Computed values

Formula, Space group, Case, Functional, Remark, Result
amorphous InGaZnO4 (cooled at 270 K/ps), -, "O atom (of a hydroxyl; neighbours Zn at 2.00 Å (which has 5 O), Ga at 2.05 Å (6 O), In at 2.25 Å (6 O); H at 0.975 Å; 0.97 Å from the defect) at interstitial H (charge -1; as a hydroxyl; nearest metals Zn at 2.5 Å, Ga at 2.8 Å, In at 2.9 Å, Zn at 3.0 Å and Ga at 3.1 Å)", r²SCAN, "such values missed their lab check; a learned potential made the glass; metals trap two of the electrons, and in HSE06 such forms are almost never as stable as charge +1; includes a lasting rearrangement of the glass", quadrupole coupling C_Q of ¹⁷O -6.62 MHz; field-gradient asymmetry η 0.14
insertion MoO2F2(g) + SiCl2(g) → MoO2(SiCl2F)F(g), -, -, CCSD(T)//ωB97X-D3(BJ), "the same calculation in ωB97M-V missed its lab check on transition metals' reaction enthalpies; a species has a lower, rearranged form", reaction enthalpy at 298 K -168.2 kJ/mol
Pd(111) (clean surface), -, "surface Pd atom (bonded to 9 Pd, and to Mo of the adsorbate; level with the adsorbate-free surface's top heavy atom) beside the adsorbed product of the step MoO2Cl2 → MoO2Cl* + Cl*, coverage 0.95 per nm²", r2SCAN+rVV10, the product may have lower forms, shortest bond length Pd-Pd 2.71 Å; longest bond length Pd-Pd 2.84 Å; bond length Pd-Mo (to the adsorbate) 2.46 Å
Ca-substituted polar orthorhombic HfO2 with Ca on 3.12% of cation sites and 1.56% of the O sites vacant to compensate it, -, "clamped to the polar phase's (111) plane at +1% biaxial strain, in its own lowest orientation, one quasi-random Hf31CaO63 cell", HSE06 on r2SCAN+rVV10 geometries, not checked against measurements, highest filled level relative to the polar Pca21 film's (aligned at the anions) 0.00 eV; lowest empty level relative to the polar Pca21 film's (aligned at the anions) 0.00 eV
H-terminated Si(100)-(2×1) (one H per dimer atom), -, "surface Si atom (bonded to 3 Si, and to Hf of the adsorbate; 0.1 Å above the adsorbate-free surface's top heavy atom) beside the adsorbed product of the step Si-H* + Hf(OMe)4 → Si-Hf(OMe)3* + MeOH, coverage 0.85 per nm²", PBEsol ΔSCF on r2SCAN+rVV10 geometries, "its lab check passed, but had no case like this; the product may have lower forms", "core-level Si 2p3/2 binding energy (from the vacuum level of the adsorbate-free surface, calibrated to one measured line) 103.68 eV; core-level Si 2p3/2 binding-energy shift (relative to the substrate's own line) -0.31 eV"
ordered Ge0.25Si0.75, P-4m2, "substitutional Sc on the Ge site, an ordered alloy", r2SCAN with HSE06 band edges, less sure for a partly filled d or f shell; a charge may not be stable; this method missed its lab check, transition level above valence band (+1/0) 0.18 eV; transition level below conduction band (+1/0) 0.75 eV; transition level above valence band (0/-1) 0.35 eV; transition level below conduction band (0/-1) 0.57 eV
O-site N dopant in amorphous InGaZnO (In/Ga/Zn = 2/1/2), -, "at an O site originally bonded to Ga at 1.90 Å, In at 2.04 Å, In at 2.11 Å", r²SCAN, "a learned potential made the glass; not checked against measurements, and a related check on crystals missed; a single hole may be bound too weakly; one site in one model", effective correlation energy U -0.21 eV
12.5 cat.% Gd + 6.25 cat.% Ge co-doped tetragonal ZrO2 (P42/nmc) with compensating O vacancies on 3.12% of O sites, -, "stress-free, one quasi-random Zr26Gd4Ge2O62 cell", r2SCAN+rVV10, this method missed its lab check; the polar phase is strongly distorted, energy relative to the polar Pca21 phase -52.8 meV per formula unit
isolated neutral Ge–Cs diatomic system, -, "lowest electronic state found, spin-unrestricted", scalar-relativistic Hartree-Fock, unlike r2SCAN's, net number of unpaired spins (0.5 Å apart) 3; net number of unpaired spins (0.8 Å apart) 3; net number of unpaired spins (2.4 Å apart) 3
Mo(HCl)(NH2)Cl adsorbed on Mo/N-terminated β-Mo2N(001), -, -, optB88-vdW//rev-vdW-DF2, "the same calculation in rev-vdW-DF2 missed its lab check; some starts fell apart, so it may be short-lived", "formation energy (against Mo(s), HCl(g), NH3(g) and H2(g)) -2.76 eV"
the gas-phase reaction SnCl2(PMe3) → SnCl2 + PMe3, -, -, PBE0-D3(BJ), -, Sn-P distance to the leaving ligand in the reactant 2.698 Å; total Wiberg-Mayer bond order to the leaving ligand 0.66; relaxed force constant of the bond that breaks 75 N/m; Bader charge on the leaving ligand in the reactant 0.25 e; electronic dissociation energy to unrelaxed fragments 143 kJ/mol
AlSb, F-43m, Mn on Al's site, HSE06, "spin-orbit coupling matters here, and is left out; may be too deep; less sure for a partly filled d or f shell; this method missed its lab check", transition level above valence band (0/-1) 0.24 eV; transition level below conduction band (0/-1) 1.51 eV
breakdown of Al(C2H5)3F already adsorbed on Al/Ir-terminated IrAl(110) into Al(C2H5)2F* and C2H5*, -, -, optB88-vdW//rev-vdW-DF2, the same calculation in rev-vdW-DF2 missed its lab check; a bond is so stretched that an adsorbate may be little more than its pieces, activation barrier from the adsorbed reactant 0.19 eV
amorphous indium gallium zinc oxide with an atomic ratio of In:Ga:Zn = 2:1:1, -, "In atom (neighbours O at 2.03, 2.04 and 2.09 Å; H at 1.75 Å; nearest metal Zn at 3.21 Å; 1.75 Å from the defect) at interstitial H (charge -1; as H on metal; nearest metals In at 1.7 Å, In at 2.1 Å, Zn at 2.5 Å, In at 3.2 Å and In at 3.4 Å)", r2SCAN ΔSCF, "not checked against measurements; a learned potential made the glass; usually not the lowest form at this charge; includes a lasting rearrangement of the glass; without the cell's charged background, about 0.2 eV higher per unit of positive charge", core-level In 3d binding-energy shift (relative to its element's mean in the defect-free film) 0.14 eV
low-cristobalite SiO2 (101) facet terminated by single silanols at 4.9/nm², -, "C atom (in C7H12HfNO2; bonded to H, 2 C and Hf; one of 5 alike) of the adsorbed product of the step O-Hf(C5H5)(NMe2)2* + H2O2 → O-Hf(C5H5)(NMe2)(OOH)* + HNMe2 (earlier: HfCp(NMe2)3 binds at O-H and loses NMe2 as HNMe2), coverage 0.61 per nm²", r2SCAN on r2SCAN+rVV10 geometries, the product may have lower forms, "Bader charge of C (ground state) -0.12 e; Bader charge of C (with the core hole, counting its charge) -1.26 e; adsorbate's gain of Bader electrons with the core hole (which overstates the charge transfer) 0.09; range of the initial-state C 1s shifts over the like atoms (highest less lowest) 0.08 eV"
"hydrogenated amorphous silicon carbonitride (a-SiCN:H, 21 at.% H, Si46N32C26H28 cell)", -, "one NO molecule, at one cell's lowest site, centred 2.41 Å from the nearest atom of the undisturbed glass, closest contact O to H 2.35 Å", r2SCAN+rVV10, "not checked against measurements; the glass is a bond-switching model; the search can miss sites where the gas takes an electron or reacts; for the intact gas, which may also react with the glass", "solution energy (from the free gas, negative if bound) -0.37 eV; zero-point correction to the solution energy 0.03 eV"
the aqueous cleavage of the Ge-H bond of GeH(GeH3)2-H (a cluster model of germanium) by OH⁻ with N(CH3)4⁺, -, "3 further explicit waters, etchant at 1 mol/L, its parts already together, direct path with no adduct", ωB97M-V/SMD//B3LYP-D4, "this method missed its lab check; rough, as its top isn't a saddle; ωB97M-V's barriers for Ge and SiGe are far above those from measured etch rates", "Gibbs energy barrier at 25 °C (largest rise from the reactants or any minimum reached first) 109.5 kJ/mol; log10 of the Eyring rate per bond in s⁻¹ (25 °C, 1 mol/L of preassociated etchant) -6.4"
amorphous Ga2O3, -, "Ga atom (bonded to 5 O; 3.05 Å from the defect) at an O vacancy (charge 0; the missing O was bonded to 2 Ga; nearest metals Ga at 1.3 Å, Ga at 1.6 Å, Ga at 3.0 Å, Ga at 3.5 Å and Ga at 3.7 Å)", LAK on r2SCAN geometries, such values missed their lab check; a learned potential made the glass; includes a lasting rearrangement of the glass, quadrupole coupling C_Q of ⁷¹Ga 22.6 MHz
scandium trialuminide (Al3Sc), -, "(243) face, L12 structure, unreconstructed, vicinal to (111), second lowest-energy edge termination in PBEsol at midway chemical potentials, whose least coordinated atom is Al with 6 neighbours, with 0.33 fewer Sc atoms per period than the crystal and its terraces would have", RPBE on rescaled PBEsol geometries, not checked against measurements, work function 4.22 eV
isolated neutral H–Cr diatomic system, -, "lowest electronic state found, relative to the separate atoms", scalar-relativistic ωB97M-V, not checked against measurements, interaction energy (0.05 Å apart) 4864.9 eV; interaction energy (0.07 Å apart) 3093.1 eV; interaction energy (0.1 Å apart) 1840.0 eV; interaction energy (0.125 Å apart) 1303.1 eV; interaction energy (0.15 Å apart) 971.9 eV; interaction energy (0.2 Å apart) 594.0 eV
amorphous Ga-Zn-O with Ga:Zn = 1:1, -, "Ga atom (bonded to 4 O; 3.34 Å from the defect) at interstitial H (charge -1; as H on metal; nearest metals Zn at 1.7 Å, Zn at 1.9 Å, Zn at 2.3 Å, Zn at 2.8 Å and Zn at 3.0 Å)", HSE06 on r2SCAN geometries, such values missed their lab check; a learned potential made the glass; usually not the lowest form at this charge; includes a lasting rearrangement of the glass, quadrupole coupling C_Q of ⁷¹Ga 8.8 MHz
the second intermediate in the aqueous cleavage of the Si-O bond of SiH3-OSiH3 (a cluster model of hydrogen silsesquioxane) by HF, -, "3 further explicit waters, etchant at 1 mol/L, associative path; at this point: adduct", B3LYP-D4/C-PCM, -, Si-O distance (bond to the leaving group) 2.246 Å; Si-F distance (new bond) 1.695 Å; angle between the new bond and the bond to the leaving group 178 degrees
gas-phase reaction BH2Me → BH + CH4, -, -, transition-state theory on ωB97M(2)//PBE0-D3(BJ), not checked against measurements, log10 of the high-pressure rate constant in s⁻¹ (200 °C) -31.3; log10 of the high-pressure rate constant in s⁻¹ (300 °C) -23.5; log10 of the high-pressure rate constant in s⁻¹ (400 °C) -18.0
removal of one hydrogen atom from an isolated BH(AsH3) molecule to leave B(AsH3), -, -, CCSD(T)//ωB97X-D3(BJ), "not checked against measurements; a ground state's spin is unsure; a species has a lower, rearranged form; the neutral has a lower form", bond dissociation energy at 0 K 3.50 eV